Simulation summary

## nitrogen substituting for oxygen in amorphous indium gallium zinc oxide (In:Ga:Zn = 10:1:1), Fermi energy set to the CBM, with respect to ½N$_{2}$ and ½O$_{2}$
HISS results
remark: a learned potential made the glass; not checked against measurements, and a related check on crystals missed
formation energy spread (1σ) over sites at charge +1: 0.47 eV
formation energy spread (1σ) over sites at charge -1: 0.32 eV

## O vacancy filled by one H in amorphous In-Ga-Zn oxide, In:Ga:Zn atomic ratio 2:1:3, Fermi energy set to the CBM, with respect to ½O$_{2}$ and ½H$_{2}$
DD-PBE0 results
remark: a learned potential made the glass; not checked against measurements
formation energy spread (1σ) over sites at charge +1: 0.40 eV

## H-occupied O vacancy in amorphous Ga-Zn oxide with Ga:Zn = 1:1, Fermi energy set to the CBM, with respect to ½O$_{2}$ and ½H$_{2}$
DFT (r2SCAN) results
remark: a learned potential made the glass; not checked against measurements
formation energy spread (1σ) over sites at charge +1: 0.36 eV

## an O vacancy holding one H in amorphous Ga-Zn oxide (Ga:Zn = 1:5), Fermi level at the conduction band minimum, against ½O2 and ½H2
DFT (r2SCAN) results
remark: a learned potential made the glass; not checked against measurements
formation energy spread (1σ) over sites at charge +1: 0.42 eV

## nitrogen substituting for oxygen in amorphous indium gallium zinc oxide (In:Ga:Zn = 3:2:1), Fermi energy set to the CBM, with respect to ½N$_{2}$ and ½O$_{2}$
HISS results
remark: a learned potential made the glass; not checked against measurements, and a related check on crystals missed
formation energy spread (1σ) over sites at charge +1: 0.51 eV
formation energy spread (1σ) over sites at charge -1: 0.34 eV

## fluorine substituting for oxygen in amorphous indium gallium zinc oxide (In:Ga:Zn = 1:1:4), Fermi energy set to the CBM, with respect to ½F$_{2}$ and ½O$_{2}$
hybrid DFT (HSE06) results
remark: a learned potential made the glass; not checked against measurements
formation energy spread (1σ) over sites at charge +1: 0.30 eV

## V_O defect in amorphous InGaZnO$_{4}$ with a low density of 5.53 g/cm³, Fermi level at the conduction band edge, relative to ½O$_{2}$
DFT (r2SCAN) results
remark: a learned potential made the glass; not checked against measurements
formation energy spread (1σ) over sites at charge +2: 0.60 eV

## N_O defect in a-In-Ga-O (In/Ga = 1/1), Fermi energy set to the CBM, with respect to ½N$_{2}$ and ½O$_{2}$
DD-PBE0 results
remark: a learned potential made the glass; not checked against measurements, and a related check on crystals missed; a single hole may be bound too weakly
formation energy spread (1σ) over sites at charge 0: 0.17 eV

## F on O's site in amorphous In-Ga-Zn oxide (In:Ga:Zn = 2:1:1), Fermi level at the conduction band minimum, against ½F2 and ½O2
DFT (r2SCAN) results
remark: a learned potential made the glass; not checked against measurements; the sites that gave a value needn't be typical; some sites trap no further electrons; some of its traps are shallow in r2SCAN, and may ionise in a larger cell
formation energy spread (1σ) over sites at charge -1: 0.96 eV

## interstitial F in amorphous In-Ga-Zn oxide (In:Ga:Zn = 2:2:1), Fermi level at the conduction band minimum, against ½F2
HSE06 (relaxed in HSE06) results
remark: a learned potential made the glass; not checked against measurements
formation energy spread (1σ) over sites at charge -1: 0.35 eV

## O vacancy filled by one H in amorphous In-Ga-Zn oxide, In:Ga:Zn atomic ratio 2:1:2, Fermi energy set to the CBM, with respect to ½O$_{2}$ and ½H$_{2}$
HSE06 (relaxed in HSE06) results
remark: a learned potential made the glass; not checked against measurements
formation energy spread (1σ) over sites at charge +1: 0.34 eV

## N_O defect in a-In-Zn-O (In/Zn = 5/1), Fermi energy set to the CBM, with respect to ½N$_{2}$ and ½O$_{2}$
DD-PBE0 results
remark: a learned potential made the glass; not checked against measurements, and a related check on crystals missed; a single hole may be bound too weakly
formation energy spread (1σ) over sites at charge 0: 0.24 eV